First-principles data

Formula  Space group  Theory  Electron effective mass [electron masses]
cesium sodium copper phosphide CsNaCuP  P21/m  DFT (PBEsol)  0.23